Calculated properties

Q: What does r2SCAN+rVV10 give for triclinic C<sub>38</sub>H<sub>28</sub>N<sub>2</sub>O<sub>8</sub> [#2]?
A: The distance between the nearest hydrogen and oxygen atoms is 1.02 Å, the distance between the nearest carbon and hydrogen atoms is 1.08 Å, the distance between the nearest carbon and oxygen atoms is 1.22 Å, the distance between the nearest carbon and nitrogen atoms is 1.34 Å and the nearest-neighbour C–C distance is 1.38 Å.

Task: estimate the r²SCAN result for rhombohedral Cu3 Ni2 [#166].
Answer: nearest-neighbour Ni–Ni distance 2.43 Å and nearest-neighbour Cu–Cu distance 2.49 Å

Task: estimate the r2SCAN+rVV10 result for monoclinic Ga1 Ir1 Se3 [#11].
Answer: distance between the nearest gallium and selenium atoms 2.36 Å and distance between the nearest iridium and selenium atoms 2.46 Å

Task: estimate the r2SCAN+rVV10 result for rhombohedral Ac1 Na3 S3 [#148].
Answer: distance between the nearest sodium and sulfur atoms 2.73 Å and distance between the nearest actinium and sulfur atoms 2.98 Å